Simulation summary

formula	system	functional	remark	ΔETS relative to the clean surface (gas-phase reference for both) [eV]
the reaction Rh(acac)(CO)2* → Rh(CO)2* + acac* on Rh(111) precovered with 15.9 Zn per nm²	1.57 nm² cell, acac: acetylacetonate	RPBE//rev-vdW-DF2	the saddle is mainly another motion than the bond's breaking; it binds differently on the clean surface	0.83
dissociation of adsorbed CH3OH into adsorbed CH2OH and H on CH2CHCH2-precovered Ir(111) (2.9 CH2CHCH2 per nm²)	slab area 1.03 × 10⁻¹⁴ cm² per cell	optB88-vdW//rev-vdW-DF2	the same calculation in rev-vdW-DF2 missed its lab check on clean surfaces' barriers; it binds differently on the clean surface	0.31
reaction MoCp2Cl2* → Mo(cyclo[CCHCHCHCH])CpCl2* + H* on Mo(110) precovered with 11.4 H per nm²	slab area 1.75 × 10⁻¹⁴ cm² per cell	rev-vdW-DF2	this method missed its lab check on clean surfaces' barriers; it binds differently on the clean surface	1.12
splitting of surface-bound MoO2Cl2 into adsorbed MoO2Cl and one chlorine adatom on the silicon-terminated (110) face of Mo3Si precovered with 5.9 iodine atoms per square nanometer	slab area 1.35 × 10⁻¹⁴ cm² per cell	rev-vdW-DF2	this method missed its lab check on clean surfaces' barriers; the barrier may be far too high, as the path may not begin at the reactant's lowest pose; the layer rearranges into a higher form than its reference, and a lower one may exist; it binds differently on the clean surface	3.05
the reaction SiH2Cl2* → SiHCl2* + H* on Si-terminated IrSi(011) (axes b < a < c) precovered with 19.1 Ir per nm²	1.57 nm² cell	r2SCAN+rVV10//rev-vdW-DF2	the same calculation in rev-vdW-DF2 missed its lab check on clean surfaces' barriers; the saddle is mainly another motion than the bond's breaking; the clean surface's value is doubtful	-0.31
cleavage of HCHO* into HCO* and H* on the (0001) face of ruthenium predosed with 3.1 Me-amd per square nanometre	1.59 nm² cell, Me-amd: N,N'-dimethylacetamidinate	rev-vdW-DF2	this method missed its lab check on clean surfaces' barriers; the clean surface's cell may differ in width	0.14
reaction Co(iPr-amd)2* → Co(iPr-amd)* + iPr-amd* on Si-terminated CoSi2(111) precovered with 6.1 Co per nm²	1.49 nm² cell, iPr-amd: N,N'-diisopropylacetamidinate	rev-vdW-DF2	this method missed its lab check on clean surfaces' barriers; the clean surface was searched harder than the layer; DFT didn't follow the whole path; it binds differently on the clean surface	-1.21
the reaction TiCpCl3* → TiCpCl2* + Cl* on Al-terminated γ-TiAl(110) precovered with 3.7 CH3CH(CH2)CH3 per nm²	1.37 nm² cell	rev-vdW-DF2	this method missed its lab check on clean surfaces' barriers; the barrier may be too high, as the path starts above the reactants' lowest state; the surface itself rearranges; the layer rearranges into a higher form than its reference, and a lower one may exist; may include a further rebuilding of the surface; it binds differently on the clean surface; the clean surface's value is doubtful	1.02
the reaction Ni(CH2CHCH2)2* → Ni(CH2CHCH2)(CH2CHCH)* + H* on Ni-terminated δ-Ni2Si(100) (axes b < a < c) precovered with 2.9 CH2CHCH2 per nm²	1.05 nm² cell	r2SCAN+rVV10//rev-vdW-DF2	the same calculation in rev-vdW-DF2 missed its lab check on clean surfaces' barriers; the layer rearranges into a higher form than its reference, and a lower one may exist; it binds differently on the clean surface	2.28
the reaction SiH3CH3* → CH3* + SiH3* on Ni/Si-terminated NiSi(111) precovered with 1.9 acac per nm²	1.54 nm² cell, acac: acetylacetonate	optB88-vdW//rev-vdW-DF2	the same calculation in rev-vdW-DF2 missed its lab check on clean surfaces' barriers; the clean surface was searched harder than the layer; only an estimate, as no saddle converged; the clean surface's cell may differ in width; it binds differently on the clean surface	0.11
bond scission in Ti(CH3)Cl3* yielding Ti(CH3)Cl2* + Cl* on Al-terminated Al3Ti(110) after adsorption of an additional 17.1 Al atoms nm⁻²	slab area 1.4 × 10⁻¹⁴ cm² per cell	RPBE//rev-vdW-DF2	the clean surface was searched harder than the layer; DFT didn't follow the whole path; it binds differently on the clean surface	1.14
dissociation of adsorbed Si2H6 into adsorbed SiH3SiH2 and adsorbed H on the Si-terminated (011) surface of PtSi (b < a < c setting) precovered with 6.3 Cl per nm²	slab area 1.58 × 10⁻¹⁴ cm² per cell	rev-vdW-DF2	this method missed its lab check on clean surfaces' barriers; the clean surface was searched harder than the layer; it binds differently on the clean surface	0.32
Si3H8* → SiH3SiH2* + SiH3* on Br-precovered, Si-terminated TaSi2(10-12) (7.9 Br/nm²)	slab area 1.53 × 10⁻¹⁴ cm² per cell	RPBE//rev-vdW-DF2	the layer has a lower arrangement that the search missed; the surface itself rearranges; the layer rearranges into a higher form than its reference, and a lower one may exist; may include a further rebuilding of the surface; only an estimate, as no saddle converged; it binds differently on the clean surface; the clean surface's value is doubtful	3.84
dissociation of adsorbed SiH3Cl into adsorbed SiH2Cl and adsorbed H on Si-terminated MnP-type RhSi(011) (axes b < a < c) precovered with 12.6 Si atoms/nm²	slab area 1.58 × 10⁻¹⁴ cm² per cell	r2SCAN+rVV10//rev-vdW-DF2	the same calculation in rev-vdW-DF2 missed its lab check on clean surfaces' barriers; the search may have missed a lower arrangement of the layer; it binds differently on the clean surface	0.47
reaction Cu(hfac)2* → Cu(hfac)* + hfac* on Al-terminated θ-CuAl2(001) precovered with 21.9 Cu per nm²	1.83 nm² cell, hfac: hexafluoroacetylacetonate	rev-vdW-DF2	this method missed its lab check on clean surfaces' barriers; the surface itself rearranges; counts from the reactant's rearranged layer; the layer is metastable; only an estimate, as no saddle converged; it binds differently on the clean surface	3.02
surface AlH(CH3)2 splitting into AlH(CH3) and CH3, all adsorbed, on Al/Ni-terminated NiAl(110) precovered with 2.4 C5H5 (Cp) per nm²	slab area 1.64 × 10⁻¹⁴ cm² per cell	r2SCAN+rVV10//rev-vdW-DF2	the same calculation in rev-vdW-DF2 missed its lab check on clean surfaces' barriers; the search may have missed a lower arrangement of the layer; the clean surface's cell may differ in width	0.36
reaction Co(iPr-amd)2* → Co(iPr-amd)* + iPr-amd* on Co/Si-terminated CoSi(100) precovered with 20.5 Co per nm²	1.56 nm² cell, iPr-amd: N,N'-diisopropylacetamidinate	rev-vdW-DF2	this method missed its lab check on clean surfaces' barriers; the clean surface was searched harder than the layer; only an estimate, as no saddle converged; the clean surface's value is doubtful	0.35
surface reaction SiH2I2* → SiH2I* + I* on silicon-terminated NiSi2(111) precovered with 5.2 CH2CHCH2/nm²	slab area 1.15 × 10⁻¹⁴ cm² per cell	optB88-vdW//rev-vdW-DF2	the same calculation in rev-vdW-DF2 missed its lab check on clean surfaces' barriers; the layer has a lower arrangement that the search missed; the barrier may be too high, as the path starts above the reactants' lowest state; the surface itself rearranges; the layer rearranges into a higher form than its reference, and a lower one may exist; the search may have missed a lower arrangement of the layer; only an estimate, as no saddle converged; it binds differently on the clean surface	1.46
surface reaction AlH(CH3)2* → Al(CH3)2* + H* on aluminum-terminated RuAl(100) precovered with 11.2 CO/nm²	slab area 1.07 × 10⁻¹⁴ cm² per cell	optB88-vdW//rev-vdW-DF2	the same calculation in rev-vdW-DF2 missed its lab check on clean surfaces' barriers; the surface itself rearranges; the layer rearranges into a higher form than its reference, and a lower one may exist; it binds differently on the clean surface	2.41
H loss from SiH3Cl* to give SiH2Cl* and H* on the Si-terminated (112) facet of tetragonal-phase WSi2 already carrying 12.9 O adatoms per nm²	slab area 1.24 × 10⁻¹⁴ cm² per cell	rev-vdW-DF2	this method missed its lab check on clean surfaces' barriers; the surface itself rearranges; may include a further rebuilding of the surface; it binds differently on the clean surface; the clean surface's value is doubtful	0.79
reaction Ti(CH3)2Cp2* + H* → Ti(CH3)Cp2* + CH4* on Si-terminated C54-TiSi2(111) precovered with 13.2 H per nm²	slab area 1.82 × 10⁻¹⁴ cm² per cell	RPBE//rev-vdW-DF2	the layer has a lower arrangement that the search missed; the surface itself rearranges; the search may have missed a lower arrangement of the layer; may include a further rebuilding of the surface; only an estimate, as no saddle converged; the clean surface's cell may differ in width	0.14